DFT results

According to HSE, spinel MgCo$_{2}$O$_{4}$ has a theoretical energy gap of 4.17 eV.
According to PBE0, of the electrons alone, at long wavelengths, Al1 C4 N14 Na1 O1 Si6 (P2$_{1}$, no. 4) has an optical refractive index of 1.726 and a refractive index anisotropy (Δn) of 0.269.
According to r²SCAN, BeMoO4 (P-43m) has a density ρ of 4.52 g cm⁻³ and a cohesive energy of the solid of 5.70 eV per atom.
According to r²SCAN, Co1 P1 V1 (F$\bar{4}$3m, no. 216) has an E$_{f}$ of -0.57 eV per atom.
At the r²SCAN+rVV10 level, Ag1 Cs2 Sb1 Se4 (Fddd, no. 70) shows an atomic volume of 35.2 Å^3/atom.
According to r²SCAN, Cu1 Nb5 O10 Sr2 (Pma2, no. 28) has a density ρ of 6.12 g cm⁻³, an energy relative to the most stable decomposition products of 56 meV per atom and a cohesive energy of the solid of 6.45 eV per atom.
At the r²SCAN+U level, O5 Ti3 (Cc, no. 9) shows a largest site-resolved magnetic moment of 0.68 μ_B, a magnetisation μ$_{0M}$ of 0.00 T and an energy of the lowest non-ferromagnetic order relative to the ferromagnetic state of -5 meV per magnetic atom.
At the r²SCAN+rVV10 level, Bi2 Cd1 (P2$_{1}$/c, no. 14) (remark: with spin-orbit coupling) shows an energy relative to the most stable decomposition products of 93 meV per atom.
At the r²SCAN+rVV10 level, Al1 In18 N19 O5 Zn5 (Pm, no. 6) shows a bulk modulus B of 142 GPa.
According to HSE, Hg1 Sb3 Zn2 (P2$_{1}$/c, no. 14) has a theoretical energy gap of 0.57 eV.
At the r²SCAN, for the best-conducting or the mean polarisation level, Ca3 Nd1 O4 (R$\bar{3}$m, no. 166) shows a threshold energy for interband transitions to give ε″ = 1 (most conductive or averaged polarisation) of 2.02 eV and an E$_{pl}$ of the lowest plasmon mode (best-conducting or average polarization) of 1.96 eV.
According to r²SCAN with the coupling to phonons, MoZn2 (P63/mmc) has a γ (r2SCAN) of 4.92 mJ/(mol K²).
According to r²SCAN, In4GaPb5 (P4/m) has a theoretical energy gap of 0.00 eV.
According to r²SCAN, Cu2 Hg1 Sn1 Te4 (I$\bar{4}$2m, no. 121) has an atomic volume of 30.3 Å^3/atom.
At the r²SCAN level, ε1-Cu$_{3}$Ge (spin-orbit: if heavy) shows a r2SCAN resistivity of a square wire of width 8 nm at room temperature, including any spin-orbit correction of 15.2 μΩ-cm.
At the HSE level, Ga5 In1 N6 (Pmn2$_{1}$, no. 31) shows a lattice thermal conductivity along the most conductive direction at room temperature from the Boltzmann transport equation with HSE06 of 98.07 W/(m K).
According to r²SCAN+DMFT at 600 K with no U on the anions, inverse trirutile Cr$_{2}$WO$_{6}$ (P4$_{2}$/mnm, no. 136) (double counting: following, bands: r2scan, kelvin: 600, wavelength: 633) has a DMFT reflectance at 633 nm of 25 %, a DMFT-calculated linear absorption coefficient for 633 nm light of 5.4 per μm, a photon energy at α = 5 × 10⁴ cm⁻¹ for an insulator in DMFT of 1.9 eV and a solar absorptance α$_{s}$ of the 200 nm insulating film (DMFT) of 45 %.
At the r²SCAN level, ordered Ga$_{0.5}$Al$_{0.5}$F$_{3}$ (Imma, no. 74) shows a density ρ of 2.94 g cm⁻³, an energy relative to the most stable decomposition products of 20 meV per atom and a cohesive energy of the solid of 4.83 eV per atom.
At the HSE level, Li1 Mo1 O6 V1 (R3, no. 146) shows a theoretical energy gap of 3.80 eV.
According to HSE, ordered In$_{0.5}$Ga$_{0.5}$P (F$\bar{4}$3m, no. 216) has an E$_{f}$ of -0.39 eV per atom.
According to r²SCAN, B2 O47 Si18 Zn8 (P1, no. 1) has a density ρ of 3.00 g cm⁻³, an energy relative to the most stable decomposition products of 30 meV per atom and a cohesive energy of the solid of 5.91 eV per atom.
At the r²SCAN level, Au3 Rb3 Zn4 (P$\bar{3}$m1, no. 164) shows an atomic volume of 29.6 Å^3/atom.
At the r²SCAN level, B1 Ta1 W2 (Cmcm, no. 63) shows a bulk modulus B of 297 GPa.
According to rev-vdW-DF2, CaHf2O2N2 (R-3m) has a magnetic moment of 0.00 μB per atom.
At the r²SCAN level, Ga3 La3 Pd1 Si2 (P$\bar{6}$2m, no. 189) (spin-orbit: if heavy) shows a r2SCAN resistivity of a square wire of width 8 nm at room temperature, including any spin-orbit correction of 111.6 μΩ-cm.
At the r²SCAN+rVV10 level, half-Heusler MgAuSn shows a magnetic moment of 0.00 μB per atom.
At the r²SCAN level, As3 B4 P1 (P$\bar{4}$3m, no. 215) shows an atomic volume of 13.2 Å^3/atom.
According to r²SCAN+U, Na8SrCaFe6(PO4)8 (P-1) has a largest site-resolved magnetic moment of 3.48 μ_B, a magnetisation μ$_{0M}$ of 0.00 T and an energy of the lowest non-ferromagnetic order relative to the ferromagnetic state of -2 meV per magnetic atom.
At the r²SCAN level, Hf4 Ir1 Pt3 Sn4(221) (P$\bar{4}$3m, no. 215) shows a surface formation energy of 1.89 J/m2.
According to GGA-PBEsol, C8 Ca1 Mo2 Sc3 V2 (P3m1, no. 156) has an E$_{f}$ of -0.40 eV per atom.
At the HSE level, Al1 La1 Sc2 Te6 (Cmc2$_{1}$, no. 36) shows a theoretical energy gap of 1.17 eV.
At the r²SCAN level, the (110) surface of NiAlSi (Ima2) (no spin) shows a surface formation energy of 1.37 J/m2.